Computed values

r²SCAN's bands fitted to HSE06's (with spin-orbit coupling) run on monoclinic ordered Mg0.25Zn0.75Sb (space group Pc), temperature: 600, bands: hse06, carriers: holes, doping: 19 finished: band gap of the bands used, in HSE06 with spin-orbit coupling = 0.70 eV